Task: estimate the r²SCAN result for Ag1 O5 Sb1 Si1 (C2/c).
Answer: density 5.76 g/cm³, energy above competing phases 31 meV/atom and cohesive energy 4.86 eV/atom

Q: What does r²SCAN give for Ra2MgMoO6 (Fm-3m)?
A: The density is 7.98 g/cm³, the energy above competing phases is -29 meV/atom and the cohesive energy is 5.51 eV/atom.

Q: What does r²SCAN give for B2 Ni1 Rh1 W2 (Pmn21)?
A: The density is 13.94 g/cm³, the energy above competing phases is 105 meV/atom, the cohesive energy is 6.71 eV/atom and the states at Fermi level is 0.40 per eV per atom.

Q: What does PBE0 give for Ba7 Ca8 Ni1 O32 (P1)?
A: The density is 4.41 g/cm³ and the energy above competing phases is 87 meV/atom.

Task: estimate the r2SCAN+rVV10 result for β-Ag2Te.
Answer: density 8.24 g/cm³, energy above competing phases 34 meV/atom, cohesive energy 3.00 eV/atom and states at Fermi level 0.00 per eV per atom
Experimentally, it has a density of 8.5 g/cm³ (hessite) and a cohesive energy of 2.82 eV per atom (heats of formation).

Q: What does r2SCAN+rVV10 give for Cd2(OH)F3·H2O (P1)?
A: The density is 4.83 g/cm³ and the cohesive energy is 3.50 eV/atom.

Q: What does r2SCAN+rVV10 give for Ba1 Pb1 Te2 (R-3m)?
A: The density is 6.44 g/cm³, the energy above competing phases is 33 meV/atom and the cohesive energy is 3.85 eV/atom.

Q: What does r²SCAN give for Co4 Ir1 Pd4 (I4/mmm)?
A: The density is 11.89 g/cm³, the energy above competing phases is 34 meV/atom, the cohesive energy is 4.70 eV/atom and the states at Fermi level is 0.83 per eV per atom.

Q: What does r²SCAN give for Ba2 Ni1 Sn3 (P-62m)?
A: The density is 5.64 g/cm³, the energy above competing phases is 217 meV/atom, the cohesive energy is 3.51 eV/atom and the states at Fermi level is 0.61 per eV per atom.

Task: estimate the HSE06 result for La5YTi6Sb6O36 (C2).
Answer: density 5.48 g/cm³ and energy above competing phases 6 meV/atom

Task: estimate the r²SCAN result for Cu1 N32 Ni15 Th16 (I4/m).
Answer: density 10.33 g/cm³, energy above competing phases 38 meV/atom, cohesive energy 6.09 eV/atom and states at Fermi level 0.21 per eV per atom

Q: What does r²SCAN give for Co1 Ga1 Pt1 Ti1 (F-43m)?
A: The density is 11.03 g/cm³, the energy above competing phases is -20 meV/atom, the cohesive energy is 5.21 eV/atom and the states at Fermi level is 0.18 per eV per atom.

Task: estimate the r²SCAN result for As8 Hf4 O27 (P1).
Answer: density 4.71 g/cm³, energy above competing phases 33 meV/atom and cohesive energy 5.27 eV/atom

Q: What does r2SCAN+rVV10 give for Hg3Cd2Be5Te10 (Pna21)?
A: The density is 6.43 g/cm³, the energy above competing phases is 16 meV/atom and the cohesive energy is 2.83 eV/atom.

Q: What does r2SCAN+rVV10 give for Ba2 O1 Te1 (P4/nmm)?
A: The density is 5.48 g/cm³, the energy above competing phases is -47 meV/atom and the cohesive energy is 4.97 eV/atom.

Q: What does r²SCAN give for Ag4Hg4V3O12(AsO4) (Cmc21)?
A: The density is 7.17 g/cm³, the energy above competing phases is 21 meV/atom and the cohesive energy is 3.99 eV/atom.

Task: estimate the r²SCAN result for Co5Rh6Si (P4/mmm) (no spin).
Answer: density 10.79 g/cm³, cohesive energy 4.98 eV/atom and states at Fermi level 1.426 per eV per atom

Q: What does HSE06 give for Li1 Mg1 Ni1 Zn3 (R3m)?
A: The density is 5.24 g/cm³ and the energy above competing phases is 29 meV/atom.

Q: What does GGA-PBEsol give for Be1 Cu3 Mg3 (P3m1)?
A: The density is 4.47 g/cm³, the energy above competing phases is 40 meV/atom and the states at Fermi level is 0.30 per eV per atom.

Task: estimate the r²SCAN result for apatite Ca5(PO4)3F.
Answer: density 3.21 g/cm³, energy above competing phases -40 meV/atom and cohesive energy 5.90 eV/atom
When it is measured, the density is 3.216 g/cm³ (fluorapatite, natural crystal, 0.41% Cl and 1.43% rare earths).

Task: estimate the r2SCAN+rVV10 result for Ba2 Sb9 Ti9 (Cm).
Answer: density 6.38 g/cm³, energy above competing phases 38 meV/atom, cohesive energy 4.39 eV/atom and states at Fermi level 0.51 per eV per atom

Q: What does r²SCAN give for Nb3Pd (Pm-3n)?
A: The density is 9.23 g/cm³, the energy above competing phases is 25 meV/atom, the cohesive energy is 6.01 eV/atom and the states at Fermi level is 1.04 per eV per atom.

Task: estimate the r²SCAN result for Al3 Ni2 Sr1 (Cmcm).
Answer: density 4.58 g/cm³, energy above competing phases 15 meV/atom, cohesive energy 4.17 eV/atom and states at Fermi level 0.44 per eV per atom

Q: What does r2SCAN+rVV10 give for Al2 As4 Be1 Cs2 Li2 (Ibam)?
A: The density is 4.02 g/cm³ and the cohesive energy is 3.23 eV/atom.

Task: estimate the r²SCAN result for Ga1 Mg1 Ni2 (Fm-3m).
Answer: density 7.01 g/cm³, energy above competing phases 42 meV/atom, cohesive energy 3.77 eV/atom and states at Fermi level 0.56 per eV per atom

Task: estimate the r2SCAN+U result for SrZnMn(PO4)2 (P-1).
Answer: density 4.16 g/cm³ and energy above competing phases 14 meV/atom

Q: What does r²SCAN give for DyGaO3 (Pnma)?
A: The density is 8.48 g/cm³ and the energy above competing phases is 25 meV/atom.

Task: estimate the r²SCAN result for La1 N3 Pt1 Th1 (P-1).
Answer: density 10.85 g/cm³, energy above competing phases 44 meV/atom, cohesive energy 6.29 eV/atom and states at Fermi level 0.03 per eV per atom

Task: estimate the r²SCAN result for Al4 C5 Si2 (C2/c).
Answer: density 3.08 g/cm³ and cohesive energy 5.84 eV/atom

Q: What does r2SCAN+rVV10 give for As8 Ir8 Se5 Te3 (P1)?
A: The density is 10.75 g/cm³, the energy above competing phases is 50 meV/atom and the cohesive energy is 4.94 eV/atom.

Task: estimate the r²SCAN result for Co1 Ge2 La1 (Cmcm).
Answer: density 7.34 g/cm³, energy above competing phases -22 meV/atom, cohesive energy 4.76 eV/atom and states at Fermi level 0.34 per eV per atom

Task: estimate the r2SCAN+rVV10 result for Cu1 Li2 Nd1 O1 S1 Se1 (Pmmn).
Answer: density 5.07 g/cm³ and energy above competing phases 30 meV/atom